Crystal	System	Method	Remark	Result
stepped Si(001)-(2×1) with rebonded SB steps, Cl-terminated except at the reaction site	reaction Br* + H* → HBr(g) (recombinative desorption) at two neighbouring rebonded atoms at a step's foot (Si-Br and Ge-H), lateral cell area of 4.73 nm²	HSE06-D3(BJ)//r2SCAN+rVV10 with a CCSD(T) cluster correction	r2SCAN+rVV10 missed its lab check on barriers; the saddle may be that of another motion	activation barrier 2.45 eV; reverse barrier (from the adsorbed products) 0.07 eV
2×1-reconstructed Si(001), otherwise Br-terminated	reaction Si2H6(g) → Si2H5* + H* (dissociative adsorption) at the two atoms of one dimer (bare Si and bare Si), lateral cell area of 2.36 nm²	RPBE//r2SCAN+rVV10	r2SCAN+rVV10 missed its lab check on barriers	activation barrier (from the adsorbed state) 0.20 eV; transition-state energy (relative to the separated reactants) 0.44 eV; reverse barrier 1.86 eV; overall barrier (largest rise from any state to a later one) 0.44 eV